gamma-indium(III) selenide
functional: r2SCAN
theoretical Kane energy E_P of the lowest direct interband transition: 1.73 eV

rhombohedral K2Sn2O3
functional: r2SCAN
net magnetization: 0.00 μ_B/atom

Mg4NiBi (C2/c)
functional: r2SCAN
crystal density: 4.52 g/cm³
energy relative to the most stable decomposition products: 42 meV/atom
cohesive energy: 2.45 eV per atom
Fermi-level density of states: 0.37 per eV per atom

Ta2Al4C5 (R-3m)
functional: PBEsol with the coupling to phonons, with spin-orbit coupling
Sommerfeld coefficient with SOC: 5.88 mJ/(mol K²)

GaTi8N4 (I4/m)
functional: r2SCAN
net magnetization: 0.00 μ_B/atom

LiFeP (P4/nmm)
functional: r2SCAN+rVV10
atomic volume: 13.8 Å³ per atom

Ca3Ni8Pt (R-3m)
functional: r2SCAN
remark: the magnetic order is undecided
largest atom-resolved magnetic moment: 0.53 μB
magnetisation μ_0M: 0.21 T
magnitude of the spin polarisation P at the Fermi energy: 52 %
energy of the lowest non-ferromagnetic order relative to the ferromagnetic state: 1 meV per magnetic atom

Rb2Hg3Sn2S8 (P2_1/c)
functional: r2SCAN+rVV10
crystal density: 4.78 g/cm³
energy relative to the most stable decomposition products: 8 meV/atom
cohesive energy: 3.01 eV per atom
lab value: Rb2Hg3Sn2S8 (monoclinic): density 4.77 g/cm³ (from X-ray cell)

geikielite (MgTiO3) (R-3)
functional: r2SCANh
electronic part of the relative permittivity (ε_el): 4.18
wavenumber of the lowest optical phonon at the Γ point: 230 cm⁻¹
highest zone-centre phonon wavenumber with the longitudinal-optical (LO) correction: 831 cm⁻¹

Ta3Nb2 (I4/mmm)
functional: r2SCAN, for the best-conducting or the mean polarisation
remark: above a zero of ε1 at 2.08 eV that is too damped to count
lowest plasmon energy (best-conducting or mean polarization): 13.79 eV

SbTe2Se6 (C2/m)
functional: Eliashberg theory (on r2SCAN's linear response, with PBEsol's spin-orbit correction)
remark: relaxed again to a volume 8% larger than its try's
electronic heat capacity coefficient calculated with r2SCAN, after any correction for spin-orbit interaction: 10.83 mJ/(mol K²)
anisotropic Eliashberg T_c (r2SCAN, with any spin-orbit correction): 4.4 K
λ: 0.94
T_c (isotropic Migdal–Eliashberg): 4.3 K

Ag2BeSnS4 (I-42m)
functional: HSE06
theoretical min. direct gap: 1.46 eV
theoretical electronic band gap E_g with SOC included: 1.46 eV

HfTaN (P4/nmm)
functional: the Boltzmann equation for a metal (r2SCAN, scaled by Ziman's formula, with PBEsol's spin-orbit correction)
phonon contribution to the resistivity at 77 K from Ziman's formula with the r2SCAN functional and any spin-orbit coupling (SOC) correction: 4.23 μΩ·cm

Sr2Ga2O5 (Pbca), (010) surface
functional: r2SCAN
surface energy σ: 1.23 J m-2

CuAlGeTe4 (I-4)
functional: r2SCAN with the gap of HSE06, with independent particles
highest principal refractive index n_max (1550 nm): 3.31

Y6IrSe5 (C2/m)
functional: r2SCAN, with independent particles
thin-film extinction coefficient (k) at λ = 365 nm: 1.14
365 nm refractive index (RI) of the film: 2.79

MgZn2-type BaMg2
functional: r2SCAN
formation energy per atom: -0.10 eV per atom
lab value: formation enthalpy -6.4 kJ/mol, or -0.022 eV/atom (MgZn2 type (C14), 298 K)

(01-11)-oriented BaMn2Bi2 surface (P-3m1)
functional: r2SCAN
surface energy σ: 0.63 J m-2

Fe3Pt4Ag (P4/mmm)
functional: PBEsol
average transport spin polarization P (phonon scattering only): 76 %
highest spin polarisation of the phonon-limited conductivity along any direction: 81 %
unsigned mean current spin polarisation with phonon scattering alone: 76 %
smallest principal value of the phonon-limited resistivity tensor at 300 K: 4.34 μΩ·cm

ZnAlON (P3m1), temperature: 300
functional: HSE06
κ_ph at 300 K along the most thermally conductive direction, from the BTE at the HSE06 level: 65.98 W m⁻¹ K⁻¹
direction-averaged LTC in the isotopically pure limit at 300 K (phonon BTE at the HSE06 level): 64.92 W m⁻¹ K⁻¹
four-phonon scattering rate normalized to the total rate for heat-carrying phonons at 300 K (BTE at the HSE06 level): 5.4 %
κ-weighted median phonon MFP (HSE06, BTE, 300 K): 181.8 nm
lattice contribution to the a-axis thermal conductivity at 300 K (HSE06 + BTE): 65.98 W m⁻¹ K⁻¹
κ_lat along the b axis at 300 K from the phonon Boltzmann equation in HSE06: 65.98 W m⁻¹ K⁻¹

(210)-oriented HfW surface (Pm-3m)
functional: r2SCAN
surface energy σ: 2.28 J m-2

α-tantalum hemicarbide (P-3m1)
functional: r2SCAN
bandwidth of hyperbolic dispersion: 0.00 eV
C*_ab: 3
CIELAB L*: 76
redness (a*): 0.00
CIE b*: 3
minimum ħω_p over polarizations: 3.72 eV

orthorhombic MgGeN2 (Pna21)
functional: Boltzmann equation in the hybrid HSE06
ratio of coherences' conductivity κ_C to total lattice thermal conductivity at 300 K (Boltzmann equation, HSE06): 0.43 %
ratio of κ_L along the most conductive direction to that along the least conductive at 300 K (Boltzmann transport, HSE06): 1.08
lowest directional lattice thermal conductivity at 300 K from the Boltzmann transport equation with HSE06: 64.21 W m⁻¹ K⁻¹
mean relative phonon linewidth at 300 K (BTE, HSE06): 0.40 %
directionally averaged HSE06 κ_L at 300 K: 67.0 W m⁻¹ K⁻¹

Zn3V2O8 (zinc orthovanadate) (C2/m)
functional: HSE06
lattice contribution to the a-axis thermal conductivity at 300 K (HSE06 + BTE): 3.82 W m⁻¹ K⁻¹
κ_lat along the b axis at 300 K from the phonon Boltzmann equation in HSE06: 2.87 W m⁻¹ K⁻¹
c-axis lattice thermal conductivity at 300 K from the Boltzmann transport equation with HSE06: 3.18 W m⁻¹ K⁻¹
κ-weighted median phonon MFP (HSE06, BTE, 300 K): 19.1 nm
direction-averaged LTC in the isotopically pure limit at 300 K (phonon BTE at the HSE06 level): 3.28 W m⁻¹ K⁻¹
four-phonon scattering rate normalized to the total rate for heat-carrying phonons at 300 K (BTE at the HSE06 level): 13.3 %